Calculated properties

crystal	space group	system	theory	bond angle Si-H-Ga [degrees]
zinc-blende GaSb	F-43m	Si on Sb's site next to interstitial H, charge 0, C3v symmetry, atom: the defect's H, with 1 Si and 1 Ga as neighbours	r2SCAN	180